Within r2SCAN ΔSCF on r2SCAN+rVV10 geometries, a Sn atom (bonded to 4 N, and to N of the surface) of intact adsorbed Sn(NMe2)4 on bare, unpassivated (10-10) GaN (adsorption density 1.01 nm⁻²) (remark: not checked against measurements) is found to have a core-level Sn 3d5/2 binding-energy shift (relative to Sn bonded to 4 N in gaseous Sn(NMe2)4) of 0.03 eV, an initial-state part of the Sn 3d5/2 shift (relative to Sn bonded to 4 N in gaseous Sn(NMe2)4) of 1.31 eV and a final-state (screening) part of the Sn 3d5/2 shift (relative to Sn bonded to 4 N in gaseous Sn(NMe2)4) of -1.28 eV. Within HSE06 ΔSCF on r2SCAN+rVV10 geometries, a Sn atom (in C4H13N2OSn; bonded to 2 N and O, and to 2 O of the surface) of the adsorbed product of the step O-Sn(NMe2)3* + H2O → O-Sn(NMe2)2(OH)* + HNMe2 (earlier: Sn(NMe2)4 binds at O-H and loses NMe2 as HNMe2) on hydroxylated monoclinic HfO2 (-111) facet with 2.3 terminal OH and 2.3 μ-OH groups per nm² (adsorption density 0.76 nm⁻²) (remark: not checked against measurements; the product may have lower forms) is found to have a core-level Sn 3d5/2 binding-energy shift (relative to Sn bonded to 4 N in gaseous Sn(NMe2)4) of 0.21 eV. Within PBEsol ΔSCF on r2SCAN+rVV10 geometries, a Sn atom (in C6H18N3Sn; bonded to 3 N, and to F of the surface) of reacted Sn(NMe2)4 (split into C6H18FN3Sn (with F from the slab, with no bond to the surface) and C2H6N (on Si)) on fluorine-passivated Si(100)-2×1 surface with a single F on every dimer atom (adsorption density 0.85 nm⁻²) (remark: not checked against measurements; other products may be lower) is found to have a core-level Sn 3d5/2 binding-energy shift (relative to Sn bonded to 4 N in gaseous Sn(NMe2)4) of 1.00 eV.